Compound; Space group; Case; Method; Remark; Result
wurtzite GaN; P6₃mc, hexagonal; (Fe_Ga + F_N) complex, charge +1, spin 2, about Cs symmetry, nucleus: Ga with 4 N at 1.91 to 1.96 Å, 3.22 Å from the atom with the most spin, mean of 2 alike; HSE06; -; "quadrupole coupling eQVzz/h of ⁶⁹Ga 8.11 MHz; field-gradient asymmetry η 0.82; net spin on the atom (in its Voronoi cell) 0.010 electrons; net s spin on the atom (in its PAW sphere) 0.003 electrons; net p spin on the atom (in its PAW sphere) 0.005 electrons; net d spin on the atom (in its PAW sphere) 0.003 electrons"
Mo; Im-3m, cubic; free-standing [110] nanowire (d = 0.42 nm), 4 atoms per unit cell, T = 300 K, transport along the wire axis; r²SCAN; not checked against measurements; "ballistic conductance (Fermi level shifted by -0.2 eV) 3.85 G₀; ballistic conductance (Fermi level shifted by -0.1 eV) 3.99 G₀; ballistic conductance (Fermi level shifted by +0.1 eV) 3.98 G₀; ballistic conductance (Fermi level shifted by +0.2 eV) 3.97 G₀"
w-AlN; -; (Mg_Al + Mg_Al) complex, charge +1, spin 3/2, about C1 symmetry, nucleus: Mg with 4 N at 1.97 to 2.12 Å, part of the defect, 2.09 Å from the atom with the most spin; PBEsol on HSE06 geometries; "not a gapped ground state in this method; the isotropic part lacks core polarization"; "isotropic ²⁵Mg hyperfine coupling a 2.85 MHz; axial ²⁵Mg hyperfine coupling b (A∥ = a + 2b) 0.42 MHz"
amorphous indium gallium oxide with an atomic In:Ga ratio of 3:1; -; "O atom (bonded to 2 In and 1 Ga; 3.32 Å from the defect) at an O vacancy with one H 3.6 Å away (charge -1; as H on metal; the missing O was bonded to 3 In and 1 Ga; the metals nearest to the vacant site are Ga at 1.3 Å, In at 1.7 Å, In at 2.6 Å, In at 2.6 Å and In at 3.7 Å)"; r²SCAN; "not checked against measurements; a learned potential made the glass; metals trap two of the electrons, and in HSE06 such forms are almost never as stable as charge +1; without the cell's charged background, about 0.2 eV higher per unit of positive charge; with the core hole its sign may differ"; "initial-state O 1s binding-energy shift (relative to its element's mean in the defect-free film) -0.28 eV; initial-state O 1s binding-energy shift (relative to the same atom without the defect) 0.04 eV"
ruthenium (0001) bearing a complete H adlayer in the fcc positions; -; "N atom (bonded to 2 C and Si; N-C 1.48 Å, N-Si 1.77 Å) of intact adsorbed SiH2(NEt2)2, at a coverage of 0.63/nm²"; PBEsol ΔSCF on r2SCAN+rVV10 geometries; "not checked against measurements; at best metastable, as a reacted form is lower"; core-level N 1s binding-energy shift (relative to N bonded to 2 C and Si in gaseous SiH2(NEt2)2, after adding the adsorbate-free surface's work function) -0.39 eV
Ta₃N₅; Cmcm, orthorhombic; Ptᵢ center; DD-RSH-CAM; "a lower state may be missing; spin-orbit coupling matters here, and is left out; less sure for a partly filled d or f shell; a charge may not be stable; this method missed its lab check"; "transition level above valence band (+4/+2) 0.06 eV; transition level below conduction band (+4/+2) 2.25 eV"
pristine surface of amorphous Al₂O₃; -; N atom (bonded to 3 H, and to Al of the surface) of intact adsorbed NH3, at a coverage of 0.90/nm²; HSE06 ΔSCF on r2SCAN+rVV10 geometries; one small patch, and a learned potential made the glass; core-level N 1s binding energy (from the vacuum level of the adsorbate-free surface, calibrated to one measured line) 407.77 eV
the reaction AlH(N(CH3)2)* → AlH* + N(CH3)2* on Al/Ru-terminated RuAl(110); -; -; rev-vdW-DF2; this method missed its lab check; activation barrier from the adsorbed reactant 0.99 eV
amorphous indium gallium oxide with an atomic In:Ga ratio of 2:1; -; O atom (bonded to 2 In and 1 Ga at 1.80 to 2.23 Å), sample 4, generated by quenching, no defect introduced; r²SCAN; "such values missed their lab check; a learned potential made the glass"; "quadrupole coupling C_Q of ¹⁷O -5.05 MHz; field-gradient asymmetry η 0.68"
SiO₂(101) (α-cristobalite, 4.9 single silanols/nm²); -; "band of the antisymmetric deformation of CH3 bonded to N (the lower in wavenumber of 2 such; one mode per cell) at the reacting site before the step O-Hf(NEtMe)(OH)2* + H2O → O-Hf(OH)3* + HNEtMe (earlier: Hf(NEtMe)4 binds at O-H and loses NEtMe as HNEtMe, then H2O replaces the grafted group's NEtMe with OH, releasing HNEtMe (twice)), cell area 1.6 nm²"; GGA-PBEsol; not checked against measurements; infrared intensity (per cell, field normal to the surface) 1.8 km/mol
4H-SiC; P63mc; Cl on C's site next to interstitial F, on the hexagonal site of C, net spin 0 μB at charge 0 and 1 μB at charge -1, in a metastable form at charge 0; HISS; "a lower electronic state was found; such values missed their lab check"; emission width at 0 K (hole capture at charge -1) 0.41 eV
CH3F adsorbed on Al/Cu-terminated θ-CuAl2(101); -; -; r2SCAN+rVV10//rev-vdW-DF2; the same calculation in rev-vdW-DF2 missed its lab check on binding energies; "harmonic free energy of adsorption at 10 Pa (200 °C) 0.74 eV; harmonic free energy of adsorption at 10 Pa (300 °C) 0.93 eV; harmonic free energy of adsorption at 10 Pa (400 °C) 1.11 eV"